{"formula": "Se4SnTa", "sg": "P-3m1, trigonal", "case": "+3% biaxial strain parallel to (0001)", "xc": "GGA-PBEsol", "computed band gap Eg [eV]": 0.00}
{"formula": "GeO4Sn", "sg": "Cmmm, orthorhombic", "xc": "HSE", "computed band gap Eg [eV]": 2.78}